MgCdPd<sub>3</sub>Si [R3m, #160], +1.6% uniaxial strain along [1-100] / HSE / density of electronic states g(E) within roughly 0.2 eV on either side of the Fermi level: 0.154 states/eV per atom / energy relative to the unstrained structure: 1.830 meV/atom / uniaxial stress σ (positive in tension): 2.264 GPa
La3RuZn2 [P4/mmm], -2.4% biaxial strain in the (001) plane, other dimensions held / GGA-PBEsol / density of electronic states g(E) within roughly 0.2 eV on either side of the Fermi level: 1.011 states/eV per atom / energy relative to the unstrained structure: 11.63 meV/atom / mean in-plane stress (negative in compression): -3.406 GPa
YRu2Ge2 [I4/mmm] / LDA / density of electronic states g(E) within roughly 0.2 eV on either side of the Fermi level: 0.552 states/eV per atom
ScTaIr2 [Pm] / WC / density of electronic states g(E) within roughly 0.2 eV on either side of the Fermi level: 0.569 states/eV per atom / mean magnitude of the group velocity on the Fermi surface: 4.607 10⁵ m/s
VNb<sub>2</sub>N<sub>3</sub> [Cm, #8], on the lattice of TaNb2N3 / HSE / density of electronic states g(E) within roughly 0.2 eV on either side of the Fermi level: 0.045 states/eV per atom
Ti2NbSi2 [P4/mbm], +3% uniaxial strain along [110] / r2SCAN+SOC / density of electronic states g(E) within roughly 0.2 eV on either side of the Fermi level: 0.449 states/eV per atom / energy relative to the unstrained structure: 11.40 meV/atom / uniaxial stress σ (positive in tension): 7.694 GPa
CaHfNbIr<sub>2</sub> [I-4m2, #119], on the lattice of CaTiNbIr2 / r2SCAN-L / density of electronic states g(E) within roughly 0.2 eV on either side of the Fermi level: 0.547 states/eV per atom
Ti<sub>4</sub>Ag [I4/mmm, #139] / r²SCAN / density of electronic states g(E) within roughly 0.2 eV on either side of the Fermi level: 1.216 states/eV per atom / isotropically averaged Drude plasma energy: 3.143 eV / in-plane Drude plasma frequency: 3.074 eV / c-axis unscreened plasma energy: 3.275 eV / orientation-averaged ρλ product: 11.95 10⁻¹⁶ Ω m² / ρ<sub>0λ</sub> within the basal plane: 12.91 10⁻¹⁶ Ω m²
Ti<sub>3</sub>MoIr<sub>2</sub> [Cmmm, #65] / MS2 / density of electronic states g(E) within roughly 0.2 eV on either side of the Fermi level: 0.395 states/eV per atom
Zr<sub>2</sub>Hf<sub>3</sub>Ir [R-3m, #166], on the lattice of Zr2Ti3Ir / MS-PBEl / density of electronic states g(E) within roughly 0.2 eV on either side of the Fermi level: 0.783 states/eV per atom
V<sub>3</sub>S<sub>2</sub> [I4/mmm, #139], at 6 GPa / LDA / density of electronic states g(E) within roughly 0.2 eV on either side of the Fermi level: 0.660 states/eV per atom
LaMgNi<sub>2</sub>Ga<sub>2</sub> [P-3m1, #164], at 3 GPa / r²SCAN / density of electronic states g(E) within roughly 0.2 eV on either side of the Fermi level: 0.556 states/eV per atom
Ti<sub>3</sub>NiRh<sub>2</sub> [P4/mmm, #123] / vdW-DF-cx / density of electronic states g(E) within roughly 0.2 eV on either side of the Fermi level: 1.287 states/eV per atom
TaNb<sub>3</sub> [P2/m, #10], on the lattice of TaMo3 / r²SCAN / density of electronic states g(E) within roughly 0.2 eV on either side of the Fermi level: 1.265 states/eV per atom / isotropically averaged Drude plasma energy: 9.094 eV / orientation-averaged ρλ product: 4.157 10⁻¹⁶ Ω m²
Sr<sub>3</sub>Ga<sub>2</sub>SnPb [Imm2, #44], on the lattice of Sr3Ga2SnGe / GGA-PBEsol / density of electronic states g(E) within roughly 0.2 eV on either side of the Fermi level: 0.295 states/eV per atom
HfZr3P2 [I4mm] / TM / density of electronic states g(E) within roughly 0.2 eV on either side of the Fermi level: 0.572 states/eV per atom
TiCu<sub>2</sub>Al [P6<sub>3</sub>/mmc, #194] / LDA / density of electronic states g(E) within roughly 0.2 eV on either side of the Fermi level: 0.447 states/eV per atom
ZrVSe<sub>3</sub>Te [P3m1, #156] / AM05+SOC / density of electronic states g(E) within roughly 0.2 eV on either side of the Fermi level: 0.482 states/eV per atom / maximum site-projected spin moment: 1.250 μB / highest atom-resolved orbital moment m<sub>L</sub> in absolute value: 0.015 μB
CaCu2Sn2 [C2/m], on the lattice of SrCu2Sn2 / HSE / density of electronic states g(E) within roughly 0.2 eV on either side of the Fermi level: 0.302 states/eV per atom
MgMnNi₄Au₂N₂ [No. 139], (100)-plane biaxial strain: -3%, cell clamped out of plane / vdW-DF-cx (remark: not the ground state) / density of electronic states g(E) within roughly 0.2 eV on either side of the Fermi level: 0.512 states/eV per atom / spin polarization P close to the Fermi level: -5.70 % / maximum site-projected spin moment: 2.978 μB
SrLaCu<sub>2</sub>Sb<sub>2</sub> [P-3m1, #164] / OFR2 / density of electronic states g(E) within roughly 0.2 eV on either side of the Fermi level: 0.362 states/eV per atom
ScRh<sub>2</sub>Ni [P4/mmm, #123], on the lattice of ScRh2Pt / PBEsol+SOC / density of electronic states g(E) within roughly 0.2 eV on either side of the Fermi level: 1.270 states/eV per atom / maximum site-projected spin moment: 0.000 μB
L21 YAu<sub>2</sub>In / HISS / density of electronic states g(E) within roughly 0.2 eV on either side of the Fermi level: 0.332 states/eV per atom
MgYCu<sub>2</sub>Ga<sub>2</sub> [P-3m1, #164] / WC / density of electronic states g(E) within roughly 0.2 eV on either side of the Fermi level: 0.492 states/eV per atom